First-principles data

- Nb5Ga13 (space group Cmmm): r²SCAN absorption of a small sphere in water (400 to 700 nm) 6.6 μm²/μm³, absorption of a small sphere in water (700 to 1350 nm) 3.5 μm²/μm³
- scacchite (MnCl₂): r2SCAN+U+rVV10 distance to the next valence band of its spin 0.00 eV